compound & symmetry & case & functional & CQ(¹¹⁵In) [MHz] & ηQ & net unpaired spin inside the atomic Voronoi polyhedron [electrons] & net s-electron spin within the atom's projector augmented-wave sphere [electrons] & l = 1 component of the spin population in the atom's PAW sphere [electrons] \\
\hline
bixbyite In2O3 & Ia-3 & Cd on In's site, charge 0, spin 1/2, on the In site with 6 O at a mean 2.19 Å, about C2 symmetry, nucleus: In with 6 O at 2.13 to 2.20 Å, 4.14 Å from the atom with the most spin, mean of 2 alike & DFT-HSE06 & 154 & 0.41 & -0.002 & -0.001 & -0.001 \\